First-principles data

VRu2Ni (P4/mmm)
functional: r2SCAN
unit-cell parameter a: 3.758 angstrom
lattice parameter c: 3.560 angstrom
crystal density: 10.30 g/cm³
mean nearest-neighbor separation: 2.588 angstrom
avg. distance from V to its 12 NNs: 2.611 angstrom

RuCuAl3 (I4mm), Co substituting for Ru, 1 in 5
functional: PBEsol
unit-cell parameter a: 3.108 angstrom
lattice parameter c: 13.89 angstrom
average distance from the dopant site to its 14 nearest neighbors: 2.745 angstrom
ΔV_atom/V_atom: -0.666 %

β-TeO3, point defect Ga_{Te}, 1 of 8 replaced
functional: r2SCAN
unit-cell parameter a: 4.929 angstrom
lattice parameter c: 13.22 angstrom
average distance from the dopant site to its 6 nearest neighbors: 1.945 angstrom
ΔV_atom/V_atom: 0.450 %

Y2H2ClI3 (P3m1)
functional: HSE06+D3
unit-cell parameter a: 3.918 angstrom
lattice parameter c: 15.20 angstrom